rhombohedral SrB2MnO6 (R-3), Se_O, 1 in 24
functional: r2SCAN
net spin magnetization integrated over the cell: 12 μB
highest spin moment of any atom: 2.727 μB

β-indium(II) selenide, Ir_In, 1 in 16
functional: rVV10
remark: doubtful
net spin magnetization integrated over the cell: 0.105 μB
highest spin moment of any atom: 0.054 μB

α-caesium tetraiodocadmate, V_I (q = 0) (5-fold site), 28-atom cell
functional: PBEsol
remark: doubtful: the moment doesn't fit the electron count, so bands are partly filled on this k-mesh
net spin magnetization integrated over the cell: 0.752 μB
highest spin moment of any atom: 0.196 μB

chalcopyrite magnesium germanium diarsenide, Cl_As, 1 in 16
functional: TM
net spin magnetization integrated over the cell: 2 μB
highest spin moment of any atom: 0.242 μB

orthorhombic Hf2WIrO8 (Cmmm), B_i (q = 0), 24-atom cell
functional: optB86b-vdW
remark: doubtful
net spin magnetization integrated over the cell: 0.089 μB
highest spin moment of any atom: 0.032 μB

thortveitite (scandium pyrosilicate) (C2/m), Mn_Si, 1 in 6
functional: WC
net spin magnetization integrated over the cell: 3 μB
highest spin moment of any atom: 2.476 μB

cubic NpIn3 (Pm-3m), Y_Np, 1 in 8
functional: SOGGA11
remark: doubtful: the moment doesn't fit the electron count, so bands are partly filled on this k-mesh
net spin magnetization integrated over the cell: 4.79 μB
highest spin moment of any atom: 3.978 μB

monoclinic Y2V2O7 (C2/m), N_O (site 3 of 3), 1 in 21
functional: r²SCAN+D3(BJ)-ATM
net spin magnetization integrated over the cell: 5 μB
highest spin moment of any atom: 1.171 μB

kesterite copper zinc tin sulphide, C_S, 1 in 16
functional: vdW-DF2
remark: doubtful
net spin magnetization integrated over the cell: 0.146 μB
highest spin moment of any atom: 0.036 μB

monoclinic In6P4AsSb (C2), V_P (q = 0) (site 4 of 4), 36-atom cell
functional: LDA
remark: doubtful
net spin magnetization integrated over the cell: 0.079 μB
highest spin moment of any atom: 0.006 μB

monoclinic CaCrF5 (C2/c), Br_F (site 2 of 3), 1 in 20
functional: PBEsol
net spin magnetization integrated over the cell: 12 μB
highest spin moment of any atom: 2.469 μB

monoclinic Cs2TeO2F4 (C2/m), Cl_O, 1 in 8
functional: PBEsol
net spin magnetization integrated over the cell: 1 μB
highest spin moment of any atom: 0.246 μB

orthorhombic Cs2AgAs (Cmcm), V_Cs (q = 0), 32-atom cell
functional: TASK
net spin magnetization integrated over the cell: 0.994 μB
highest spin moment of any atom: 0.066 μB

orthorhombic In6NP5 (Pmm2), Fe_In (site 4 of 4), 1 in 12
functional: r²SCAN+rVV10
remark: doubtful: the moment doesn't fit the electron count, so bands are partly filled on this k-mesh
net spin magnetization integrated over the cell: 4.861 μB
highest spin moment of any atom: 3.521 μB

monoclinic MgGeP2O8 (C2/m), Mg_Ge (q = 0), 48-atom cell
functional: r2SCAN
net spin magnetization integrated over the cell: 2 μB
highest spin moment of any atom: 0.338 μB

γ-tellurium(IV) oxide, Co_Te, 1 in 8
functional: r²SCAN+rVV10
net spin magnetization integrated over the cell: 5 μB
highest spin moment of any atom: 3.091 μB

trigonal TlCdSbBr6 (P312), H_i (q = 0), 27-atom cell
functional: BLYP
net spin magnetization integrated over the cell: 1 μB
highest spin moment of any atom: 0.698 μB

monoclinic hafnium triselenide (HfSe3) (P21/m), Co_Se (site 1 of 3), 1 in 24
functional: r2SCAN
remark: doubtful: the moment doesn't fit the electron count, so bands are partly filled on this k-mesh
net spin magnetization integrated over the cell: 2 μB
highest spin moment of any atom: 1.867 μB

monoclinic HfZrSSe3 (P2/m), V_Se (q = 0) (site 3 of 3), 24-atom cell
functional: r²SCAN+rVV10
remark: doubtful: the moment doesn't fit the electron count, so bands are partly filled on this k-mesh
net spin magnetization integrated over the cell: 1.642 μB
highest spin moment of any atom: 0.266 μB

monoclinic Sc3AlO6 (C2/m), Zr_Sc (5-fold site), 1 in 12
functional: PBEsol
net spin magnetization integrated over the cell: 1 μB
highest spin moment of any atom: 0.224 μB

cubic Cs2KIrH6 (Fm-3m), V_Cs (q = 0), 40-atom cell
functional: PBEsol
net spin magnetization integrated over the cell: 0.998 μB
highest spin moment of any atom: 0.222 μB

monoclinic PdSiS2Se (C2/m), As_Se, 1 in 6
functional: SOGGA
net spin magnetization integrated over the cell: 0.999 μB
highest spin moment of any atom: 0.181 μB

monoclinic In3GaAl3N7 (Cm), Cd_In (site 1 of 3), 1 in 6
functional: PBEsol
remark: doubtful
net spin magnetization integrated over the cell: 0.499 μB
highest spin moment of any atom: 0.093 μB

orthorhombic silicon(IV) oxide (SiO2) (Ama2), N_O (site 3 of 3), 1 in 24
functional: r²SCAN+D3(BJ)
net spin magnetization integrated over the cell: 1 μB
highest spin moment of any atom: 0.547 μB

monoclinic CoTeBr (C2/m), Co_i (q = 0), 36-atom cell
functional: r²SCAN+rVV10
remark: doubtful
net spin magnetization integrated over the cell: 5 μB
highest spin moment of any atom: 2.038 μB

MgAlNO (Pca21), Cu substituting for Mg, 1 in 8
functional: PBEsol
net spin magnetization integrated over the cell: 1 μB
highest spin moment of any atom: 0.474 μB

cubic cesium silicofluoride (Cs2SiF6) (Fm-3m), Ga_Si, 1 in 4
functional: PBEsol
net spin magnetization integrated over the cell: 0.999 μB
highest spin moment of any atom: 0.091 μB

orthorhombic zirconium tungstate (ZrW2O8) (Pmn21), W_Zr (q = 0), 44-atom cell
functional: PBEsol+SOC
remark: doubtful: the moment doesn't fit the electron count, so bands are partly filled on this k-mesh
net spin magnetization integrated over the cell: 1.8 μB
highest spin moment of any atom: 1.060 μB
largest single-atom μ_orb (magnitude): 0.447 μB

monoclinic BeZn6S4Te3 (Cm), Cu_Zn (site 3 of 6), 1 in 12
functional: M05-2X
remark: doubtful
net spin magnetization integrated over the cell: 0.000 μB
highest spin moment of any atom: 0.000 μB

Cd3Zn3S4Se2 (P-4m2), P substituting for Se, 1 in 4
functional: r²SCAN+D3(BJ)-ATM
remark: doubtful: the moment doesn't fit the electron count, so bands are partly filled on this k-mesh
net spin magnetization integrated over the cell: 0.873 μB
highest spin moment of any atom: 0.283 μB

triclinic potassium trichloride (KCl3) (P-1), Te_Cl (4-fold site), 1 in 24
functional: LDA
net spin magnetization integrated over the cell: 1 μB
highest spin moment of any atom: 0.832 μB

Mg3Cd3Se4Te2 (P3m1), Bi substituting for Te (next to 4 Cd), 1 in 8
functional: HSE06
remark: doubtful
net spin magnetization integrated over the cell: 0.000 μB
highest spin moment of any atom: 0.000 μB